{"formula": "amorphous InGaZnO4", "case": "O atom (bonded to 1 In, 1 Ga and 2 Zn; 2.52 Å from the defect) at an O vacancy (charge 0; the missing O was bonded to 3 In and 1 Zn; nearest metals In at 1.3 Å, In at 2.1 Å, Zn at 2.2 Å, In at 2.9 Å and Ga at 3.0 Å)", "xc": "LAK on r2SCAN geometries", "remark": "such values missed their lab check; a learned potential made the glass", "quadrupole coupling C_Q of ¹⁷O [MHz]": -2.08}